Simulation summary

Calculations on the gas-phase ion-pair formation e⁻ + TiMeCl2 → TiMeCl⁺ + Cl⁻ + e⁻ with CCSD(T)//ωB97X-D3(BJ) (remark: not checked against measurements) yield a thermochemical threshold energy at 0 K of 8.73 eV.
Calculations on the reaction Ta(N(CH3)2)3(NH)* → Ta(N(CH3)2)2(NH)* + N(CH3)2* on N-terminated ε-TaN(10-11) with harmonic transition-state theory on RPBE//rev-vdW-DF2 (remark: no saddle was found on the path) yield a log10 of the forward rate constant in s⁻¹ (200 °C) of 9.9, a log10 of the forward rate constant in s⁻¹ (300 °C) of 10.7, a log10 of the forward rate constant in s⁻¹ (400 °C) of 11.3 and a log10 of the backward rate constant in s⁻¹ (300 °C, per site at unit coverages) of -0.2.
With r2SCAN+rVV10//rev-vdW-DF2, we obtain for the reaction H2* → 2 H* on Ru(0001) precovered with 1.3 cymene per nm² (1.59 nm² cell, cymene: p-cymene) (remark: the same calculation in rev-vdW-DF2 missed its lab check on clean surfaces' barriers; an adsorbed state may be short-lived; the top lies below the separated reactants or products) an activation barrier from the adsorbed reactant of -0.06 eV.
With RPBE-D3//r2SCAN+rVV10, we obtain for GaMe3 adsorbed on bare hexagonal La2O3(0001) (undissociated, 0.83 molecules/nm²) (remark: not checked against measurements) an adsorption energy (negative if bound) of -1.27 eV.
Calculations on gold cluster containing 6 atoms, supported on silver(111) (lowest-energy non-flat-lying structure) with r2SCAN+rVV10 yield a shortest Au-Au distance within the cluster of 2.67 Å, a shortest distance to a surface Ag atom of 2.68 Å, a net Bader charge on the cluster of -0.97 e, a net Hirshfeld spin moment on the cluster of 0.0 μB and an adhesion energy against the free cluster frozen in this shape (positive if bound) of 8.54 eV.
With transition-state theory on ωB97M-V//PBE0-D3(BJ) with Lindemann falloff, we obtain for the gas-phase reaction Cu(iPr-amd) → Cu(CH3) + CH3CH(CH3)NC(CH3)NCHCH3 (iPr-amd: N,N'-diisopropylacetamidinate) (remark: this method missed its lab check on main-group rates; the saddle lies below the separated products) a log10 of the rate constant in s⁻¹ (300 °C, in 100 Pa of N2) of 2.9.
With DFT-LDA, we obtain for P42/nmc tetragonal HfO2, Fe on 6.25% of cation sites, compensating O vacancies on 1.56% of O sites (cell and ions relaxed to zero stress, single Hf30Fe2O63 SQS cell) (remark: not checked against measurements; the tetragonal cell is distorted, and is tetragonal only on average) a shortest edge of the pseudocubic cell of 5.011 Å, a middle edge of the pseudocubic cell of 5.029 Å and a longest edge of the pseudocubic cell of 5.107 Å.
Calculations on O on N's site next to a vacancy of Al in wurtzite AlN (space group P63mc) (charge +1, spin 3/2, about Cs symmetry, nucleus: Al with 4 N at 1.88 to 1.90 Å, 1.9 Å from the atom with the most spin, mean of 2 alike) with HSE (remark: a state with opposed spins is lower; the ground state is unsure) yield a quadrupole coupling eQVzz/h of ²⁷Al of 4.56 MHz, a field-gradient asymmetry η of 0.16, a net spin on the atom (in its Voronoi cell) of 0.002 electrons, a net s spin on the atom (in its PAW sphere) of -0.003 electrons, a net p spin on the atom (in its PAW sphere) of -0.005 electrons and a net d spin on the atom (in its PAW sphere) of 0.004 electrons.